Task: estimate the vdW-DF3-opt1 result for the (010) surface of InGaS2 (P21/m) (11.0 Å film) (remark: doubtful: it includes the strain energy of another functional's geometry).
Answer: surface energy γ 0.35 J/m^2

Task: estimate the DFT (PBEsol) result for the neutral V$_{\mathrm{Zn}}$ defect (next to 4 Te) in Hg$_{2}$Zn$_{2}$STe$_{3}$ (Cm) (32-atom supercell, elemental reference states) (remark: doubtful).
Answer: E$_{f}$ 1.82 eV

Task: estimate the r2SCAN meta-GGA result for Ir$_{3}$Ni(100) (I4/mmm) (7.5 Å thick layer).
Answer: electronic DOS in a window of about ±0.2 eV centered on the Fermi energy 1.550 states/eV per atom

Task: estimate the r2SCAN meta-GGA result for Sc$_{5}$Ru$_{4}$Ga(101) (P4/mmm) (9.4 Å thick layer).
Answer: electronic DOS in a window of about ±0.2 eV centered on the Fermi energy 0.690 states/eV per atom

Task: estimate the DFT-LDA result for the neutral Sn$_{\mathrm{i}}$ defect in SnGe$_{13}$ (P1) (Sn-rich case, periodic cell with 28 atoms) (remark: doubtful: it includes the strain energy of another functional's geometry).
Answer: E$_{f}$ 3.17 eV

Task: estimate the r2SCAN meta-GGA result for PtSn$_{4}$ (Ccce) (remark: doubtful).
Answer: electronic DOS in a window of about ±0.4 eV centered on the Fermi energy 0.353 states/eV per atom

Task: estimate the PET-OMat-S (machine-learned potential) result for Co$_{2}$Pt$_{3}$Ni$_{4}$(100) (C2/m) (10.4 Å thick layer).
Answer: surface energy γ 2.40 J/m^2

Q: What does DFT (PBEsol) give for ScAl$_{2}$Te$_{4}$ (Imma)?
A: The volume per atom is 28.5 Å³/atom.